DFT results

Within PBEsol, Al1 In1 Mn1 [P4_2/mmc] (remark: not the ground state) is found to have a density of states within about 0.2 eV of the Fermi energy of 0.508 states/eV per atom, a spin polarization near the Fermi level of -7.18 %, a Voigt–Reuss–Hill shear modulus of 58.62 GPa, an E_Hill of 144.9 GPa, an elastic constant C11 of 191.5 GPa and an elastic constant C12 of 12.36 GPa.
Ru [R-3m] was studied in TPSS, where its density of states within about 0.2 eV of the Fermi energy equals 0.890 states/eV per atom and its mean magnitude of the group velocity on the Fermi surface equals 5.336 10⁵ m/s.
Within optB88-vdW+SOC, Al1 Cr2 Fe1 [Pmmm] (+2.4% biaxial strain in (001), no Poisson relaxation) (remark: doubtful) is found to have a density of states within about 0.2 eV of the Fermi energy of 0.875 states/eV per atom, a largest atomic spin magnetic moment of 1.551 μB and a maximum absolute site-resolved orbital moment m_orb of 0.035 μB.
Within rVV10, Pd7 V1 [I4/mmm] is found to have a density of states within about 0.2 eV of the Fermi energy of 1.051 states/eV per atom.
CaCo2Si2N [I4/mmm] was studied in MS-PBEl, where its density of states within about 0.2 eV of the Fermi energy equals 0.581 states/eV per atom.
Within HSE06, Ga3 Sb1 Te2 [P-3m1] is found to have a density of states within about 0.2 eV of the Fermi energy of 0.263 states/eV per atom.
Within LDA, MoGeO2 [C2/m] (-3% biaxial strain in the (010) plane) is found to have a density of states within about 0.2 eV of the Fermi energy of 0.344 states/eV per atom, a mean magnitude of the group velocity on the Fermi surface of 6.090 10⁵ m/s, an E(ε) − E(0) of 24.17 meV/atom and an average in-plane stress (σxx + σyy)/2 (tensile > 0) of -12.69 GPa.
Si1 Zn3 [Pmmm] was studied in LDA, where its density of states within about 0.2 eV of the Fermi energy equals 0.306 states/eV per atom, its mean magnitude of the group velocity on the Fermi surface equals 12.60 10⁵ m/s, its free-carrier plasma energy averaged over all directions equals 11.42 eV and its directionally averaged resistivity–mean free path product equals 6.006 10⁻¹⁶ Ω m².